Calculated properties

SevenNet-l3i5 (machine-learned potential) gives a substitutional Zn impurity at the Ag site in BaSr2Ag6 [P6/mmm, hexagonal] (1 out of 18) a substitution energy of 0.09 eV.